First-principles data

α-cristobalite SiO₂(101) slab bearing 4.9 single silanols (≡Si-OH) per square nanometer of surface, band of the Si-O stretch of O bonded to Hf and Si (mixed with the Hf-O stretch of O bonded to Hf and Si; one mode per cell) at the reacting site before the step O-Hf(NEtMe)(OH)2* + H2O → O-Hf(OH)3* + HNEtMe (earlier: Hf(NEtMe)4 binds at O-H and loses NEtMe as HNEtMe, then H2O replaces the grafted group's NEtMe with OH, releasing HNEtMe (twice)), slab model with a cell area of 1.6 nm² / r2SCAN+rVV10 (remark: such values missed their lab check in r2SCAN+rVV10) / harmonic wavenumber: 1057 cm⁻¹ / harmonic frequency ω of the deuterated analog (D for H): 1053 cm⁻¹